- Σ15 (5-12)[11-2] symmetric tilt grain boundary in rock-salt TiN: RPBE (remark: not checked against measurements) separation work 1.65 J/m^2
- the reaction CCHCHCCCO* → CCHCHCC* + CO* on Mo(111): harmonic transition-state theory on RPBE//rev-vdW-DF2 (remark: the barrier may be too low, as DFT didn't follow the whole path) log10 of the forward rate constant in s⁻¹ at 200 °C 7.1, log10 of the forward rate constant in s⁻¹ at 300 °C 8.2, log10 of the forward rate constant in s⁻¹ at 400 °C 9.0, log10 of the backward rate constant in site⁻¹ s⁻¹ at 300 °C and unit coverages 5.1